DFT-PBEsol gives a cluster of 4 Mn atoms on the clean Ta termination of θ-TaN(0001) (most stable structure that is 3D or stands on the surface) a shortest Mn-Mn distance within the cluster of 2.38 Å, a shortest distance to a surface Ta atom of 2.57 Å, a net Bader charge on the cluster of -0.49 e, a net Hirshfeld spin moment on the cluster of 5.2 μB and an adhesion energy against the free cluster frozen in this shape (positive if bound) of 9.68 eV.
r2SCAN+rVV10 gives a supported Mn_3 cluster on bare MgO(100) (lowest-energy 2D structure, lying flat) a shortest Mn-Mn distance within the cluster of 2.69 Å, a shortest distance to a surface O atom of 2.12 Å, a net Bader charge on the cluster of -0.02 e, a net Hirshfeld spin moment on the cluster of 14.5 μB and an adhesion energy against the free cluster frozen in this shape (positive if bound) of 2.73 eV.